Computed values

Crystal & Symmetry & Method & Result \\
\hline
carbon defect in Al$_{17}$Ga$_{28}$In$_3$N$_{48}$ & - & HSE (32% exact exchange) with Kumagai-Oba charge correction & (+1/−1) charge transition level (CTL) depth 0.380 eV; U value of the defect 0.599 eV; vertical (optical) ionisation energy 1.45 eV \\
orthorhombic Lu$_2$BeO$_4$ & Pnma, orthorhombic & r2SCAN meta-GGA & theoretical density 8.36 g/cc; energy above the lowest-energy combination of other phases 72 meV atom⁻¹; E$_{coh}$ per atom 6.94 eV/atom \\
monoclinic KAs$_2$F$_7$ & P2$_1$/c, monoclinic & G₀W₀@r²SCAN & min. E$_g$^dir (G0W0, r2SCAN start) 8.68 eV; minimum direct gap minus fundamental gap from G0W0 on top of r2SCAN 0.05 eV \\
monoclinic TlInCl$_6$ & C2/m, monoclinic & r²SCAN+rVV10 & formation energy from the elements -1.17 eV/atom \\
SiO$_2$ in the SSZ-35 (STF) framework at 8 bar and 336 K & - & PBE-D3(BJ) & framework energy above the quartz analogue 10.8 kJ/mol per T \\
GaSb with 40% AlSb, doped with 10^19.5 cm⁻³ Mg, grown at 450 °C with anion share 0.5 and 10^−3 bar of hydrogen, annealed at 350 °C & - & r²SCAN & log10 of the hole concentration in cm⁻³ 19.50; base-10 logarithm of the compensating charge per cubic centimeter 13.91; common logarithm of the solubility per cubic centimeter 19.28; thermodynamic supersaturation 0.0707 eV \\
OV⁰ in 3C-SiC with cap Ge+Ge+Ge at (+0.3, +0.3, −2)% strain & - & ΔSCF r²SCAN with Berry-phase dipoles & Stark dipole Δμ$_z$ -0.329 D \\
monoclinic MnV$_2$O$_7$ & C2/m, monoclinic & r²SCAN+U & magnetization M 0.00 μB/atom \\